Calculated properties

MoCo3Si5 (molybdenum cobalt silicide) (space group P3m1, trigonal), (11-20) facet, film 5.7 angstroms in thickness; GGA-PBEsol; work function: 4.81 eV
BaMgAg (space group I4/mmm), (100) surface, 9.4 Å film; r2SCAN+SOC (remark: doubtful); density of states within about 0.2 eV of the Fermi level: 0.622 states/eV per atom
Cs2Cd2SnTe4 (cesium cadmium tin telluride) (space group C2/m, monoclinic), (010) facet, film 4.6 angstroms in thickness; MS-PBEl (remark: doubtful: it includes the strain energy of another functional's geometry); surface energy: 0.16 J/m²
Ba4As2O(100) slab (space group I4mm, tetragonal), film 10.1 angstroms in thickness; r2SCAN meta-GGA; surface energy: 0.48 J/m²
Co3Ga3Ge (cobalt gallium germanide) (space group R-3m, rhombohedral), neutral germanium antisite on the cobalt site (Ge(Co)), 28-atom simulation cell; GGA-PBEsol; density of states within about 0.4 eV of the Fermi level: 0.587 states/eV per atom; spin polarisation near the Fermi level: -3.63 %; net spin moment of the cell: 1.949 μB; largest spin moment on one atom: 0.272 μB
Pt7Cu5 intermetallic (space group C2/m, monoclinic); PET-OMat-S (machine-learned potential); formation energy: -0.10 eV per atom
PdNiAuIn2 intermetallic (space group P3m1, trigonal), (11-20) facet, film 6.5 angstroms in thickness; GGA-PBEsol; density of states within about 0.2 eV of the Fermi level: 0.528 states/eV per atom
SrLa7 intermetallic (space group Immm, orthorhombic); r2SCAN meta-GGA; density of states within about 0.2 eV of the Fermi level: 1.551 states/eV per atom